Simulation summary

- AlAs (Pa-3): hybrid DFT (HSE06) calculated energy gap 0.99 eV; vs lab value: AlAs (zincblende, F-43m): band gap = 2.15 eV (298 K)